First-principles data

CuFeSb (R3m), (11-20) surface, 6.1-Å-thick slab | SOGGA (remark: doubtful: it includes the strain energy of another functional's geometry) | surface energy γ: 1.1 J/m²
Ca2ZnNAs (P4/mmm), antimony replacing arsenic (Sb_As), substitution level 1/6 | r2SCAN | density of electronic states g(E) within roughly 0.4 eV on either side of the Fermi level: 0.095 states/eV per atom
Ti5RhSb2 (I4/mcm), (101) surface, 9.2-Å-thick slab | HSE06 | theoretical band-gap energy: 0.0 eV
PtCu5 (P4/mmm) | HSE06 | average volume per atom: 13 Å3/atom